Calculated properties

According to PBEsol, platinum diffusing interstitially in C-type Sc2O3 (path: the lowest for long-range travel, charge +2) (remark: not checked against measurements) has a diffusion barrier of 1.27 eV. According to r2SCAN, molybdenum diffusion by exchange with a vacancy in Ni2Al3 (No. 164) (substitutional on the Al site, paired with V_Al) (remark: not checked against measurements; activation energies built on it missed their lab check) has an in-plane migration barrier, (001) plane of 0.92 eV, an upper bound on the 3D migration barrier of 1.37 eV and a highest saddle-point energy for solute jumps, relative to the most stable solute–vacancy pair of 0.92 eV. According to r2SCAN, diffusion of the interstitial N along the (101) twin boundary in MnP-type NiSi (remark: not checked against measurements; a path might leave an antisite behind; some host atoms leave their sites in the lowest form) has a migration barrier E_m, [010] direction of 1.55 eV, a minimum migration barrier over directions, relative to the bulk value of 0.67 eV and a migration barrier in the easiest direction minus the bulk's, plus the segregation energy of -0.97 eV. According to RPBE, diffusion of the interstitial F along the (211) twin boundary in C11b MoSi2 (remark: not checked against measurements; some host atoms leave their sites in the lowest form) has a migration barrier E_m, [1-20] direction of 1.09 eV, a migration barrier E_m, [21-5] direction of 1.09 eV, a minimum migration barrier over directions, relative to the bulk value of 0.80 eV and a migration barrier in the easiest direction minus the bulk's, plus the segregation energy of -2.02 eV. At the RPBE on r2SCAN geometries level, lanthanum diffusion by exchange with a vacancy in ZrSi2 (No. 63) (substitutional on the Si site, bound to V_Si, lattice parameters c < a < b) (remark: not checked against measurements; activation energies built on it missed their lab check) shows an activation energy for migration in the [100] direction of 2.04 eV, an upper bound on E_m for in-plane migration in (010) of 2.14 eV and an upper bound on the 3D migration barrier of 3.52 eV. According to r2SCAN, diffusion of the pair of substitutional Ti and a vacancy on Al sites in bulk L12 Al3Sc (remark: not checked against measurements; not relaxed in its magnetic state) has a migration barrier E_m of 1.16 eV. At the r2SCAN level, diffusion of the interstitial F in bulk CsCl-type RhAl (remark: not checked against measurements) shows a migration barrier E_m of 0.66 eV. According to PBEsol, diffusion of the pair of substitutional Cl and a vacancy on Al sites along the coincidence interface of Al3Sc(111) with Ta-terminated WC-type TaN(0001) (matched at 1:4 surface cells, rotated by 0°, TaN strained by -1.6% and -1.6%) (remark: the same calculation in r2SCAN missed its lab check; an idealized interface) has a migration barrier E_m, [10-1] direction of 1.47 eV, a migration barrier E_m, [-12-1] direction of 1.47 eV, a minimum migration barrier over directions, relative to the bulk value of -0.04 eV and a migration barrier in the easiest direction minus the bulk's, plus the segregation energy of 0.05 eV. At the HSE06 level, gold diffusing interstitially in zircon-type HfSiO4 (path: the lowest for long-range travel along one line, charge +1) (remark: not checked against measurements) shows a diffusion barrier of 0.15 eV, a volume of migration, defined as +∂E_m/∂p of -0.2 Å^3, a dE_m/dε for in-plane biaxial strain, (001) plane (ε > 0 in tension) of -11 meV/% and a strain sensitivity of the diffusion (migration) barrier, ∂E_m/∂ε, uniaxial stress along [100], tension positive of -5 meV/%. At the PBEsol level, a silicon monovacancy in WSi2 (No. 139) (remark: the same calculation in r2SCAN missed its lab check on diffusion in compounds) shows an E_m in the basal plane of 0.67 eV and a migration barrier along c of 1.20 eV. According to PBEsol, the phosphorus–vacancy pair moving on the tellurium sublattice in sphalerite-type CdTe (path: the lowest for long-range travel, charge +1) (remark: not checked against measurements) has a diffusion barrier of 1.64 eV, a volume of migration, defined as +∂E_m/∂p of -26.9 Å^3, a strain derivative of the migration barrier for biaxial strain in the (001) plane (tensile positive), minimum over orientations of -35 meV/%, a dE_m/dε for in-plane biaxial strain, (001) plane (ε > 0 in tension, max. over orientations) of 173 meV/%, a smallest signed change in migration barrier per unit tensile strain over all orientations, uniaxial stress along [110] of -21 meV/% and a (∂E_m/∂ε)_max over orientations, uniaxial stress along [110], tension positive of 92 meV/%. According to HSE06, the indium–vacancy pair moving on the beryllium sublattice in wurtzite BeO (path: the lowest for long-range travel within one plane, charge -1) (remark: not checked against measurements) has a diffusion barrier of 2.16 eV. According to PBEsol on r2SCAN geometries, magnesium diffusion by exchange with a vacancy in RuTi (No. 221) (substitutional on the Ti site, paired with V_Ti) (remark: not checked against measurements; an upper bound; activation energies built on it missed their lab check) has a migration barrier in all three dimensions of 2.64 eV and a highest saddle-point energy for solute jumps, relative to the most stable solute–vacancy pair of 2.13 eV. At the PBEsol level, diffusion of the interstitial B along the coincidence interface of RuAl(110) with Ti-terminated TiN(111) (surface cell ratio 13:21, misorientation 11.3°, ε1 = 1.7% and ε2 = -1.2% in TiN) (remark: the same calculation in r2SCAN missed its lab check; an idealized interface) shows a migration barrier E_m, [001] direction of 1.96 eV, a migration barrier E_m, [1-10] direction of 1.96 eV, a minimum migration barrier over directions, relative to the bulk value of 0.59 eV and a migration barrier in the easiest direction minus the bulk's, plus the segregation energy of -0.49 eV. At the RPBE on r2SCAN geometries level, sodium diffusion by exchange with a vacancy in Ti2AlN (No. 194) (substitutional on the Al site, paired with V_Al) (remark: not checked against measurements; activation energies built on it missed their lab check) shows an in-plane migration barrier, (001) plane of 0.68 eV and a highest saddle-point energy for solute jumps, relative to the most stable solute–vacancy pair of 0.36 eV. At the RPBE level, diffusion of the pair of substitutional W and a vacancy on Ti sites along the (011) twin boundary in C54 TiSi2 (with a the shortest axis and c the longest) (remark: not checked against measurements) shows a migration barrier E_m, [100] direction of 4.36 eV, a migration barrier E_m, [01-1] direction of 4.18 eV, a minimum migration barrier over directions, relative to the bulk value of -1.00 eV and a migration barrier in the easiest direction minus the bulk's, plus the segregation energy of -1.31 eV. At the PBEsol on r2SCAN geometries level, Y migration by the vacancy mechanism in RhSi (Pnma) (on Rh's site, paired with a vacancy of Rh, axes b < a < c) (remark: not checked against measurements; an upper bound; activation energies built on it missed their lab check) shows an activation energy for migration in the [010] direction of 2.56 eV and an upper bound on the 3D migration barrier of 3.00 eV. According to HSE06 on r2SCAN geometries, Ru migration by the interstitial mechanism in Ta4N5 (I4/m) (remark: not checked against measurements; a lower path may be missing; a hybrid on so coarse a k-mesh is unreliable in a metal) has a migration barrier in all three dimensions of 4.35 eV. According to r2SCAN, diffusion of the pair of substitutional Ti and a vacancy on Ni sites in bulk CsCl-type NiAl (remark: not checked against measurements) has a migration barrier E_m of 2.87 eV. At the RPBE on r2SCAN geometries level, niobium diffusing interstitially in Ta2C (No. 164) (remark: not checked against measurements; a lower, disordered structure isn't counted) shows an in-plane migration barrier, (001) plane of 2.49 eV, a migration barrier in all three dimensions of 2.92 eV and a solution energy at the highest saddle point, relative to bulk Nb of 10.63 eV. According to optB86b-vdW on r2SCAN geometries, silver diffusing interstitially in TaB2 (No. 191) (remark: not checked against measurements) has an in-plane migration barrier, (001) plane of 3.47 eV, an upper bound on the 3D migration barrier of 4.34 eV, a solution energy at the highest saddle point, relative to bulk Ag of 12.69 eV, a relative energy of the true interstitial configuration, referenced to the most stable configuration with the atom on a host site of 4.19 eV and a migration barrier for purely interstitial diffusion, without occupying a host lattice site of 0.12 eV. According to RPBE on r2SCAN geometries, Sn migration by the vacancy mechanism in Os (P63/mmc) (on Os's site, paired with a vacancy of Os) (remark: not checked against measurements) has an in-plane migration barrier, (001) plane of 3.19 eV, an upper bound on the 3D migration barrier of 3.35 eV, a highest saddle-point energy for solute jumps, relative to the most stable solute–vacancy pair of 1.00 eV and a solute–vacancy binding enthalpy at 0 K (positive when the pair is bound) of 0.84 eV. According to optB86b-vdW on r2SCAN geometries, Ca migration by the vacancy mechanism in ZrN (Fm-3m) (on Zr's site, paired with a vacancy of Zr) (remark: not checked against measurements; activation energies built on it missed their lab check) has a migration barrier in all three dimensions of 4.52 eV and a highest saddle-point energy for solute jumps, relative to the most stable solute–vacancy pair of 3.38 eV. According to PBEsol, diffusion of the pair of substitutional S and a vacancy on Co sites in bulk fluorite CoSi2 (remark: not checked against measurements; a path might leave an antisite behind) has a migration barrier E_m of 2.35 eV.